Re3SnS4Te4 (R3m), Se at the S position (next to 3 Re), 1 out of 16 by r²SCAN+D3(BJ) -> electronic density of states near the Fermi level (within about 0.4 eV) 0.394 states/eV per atom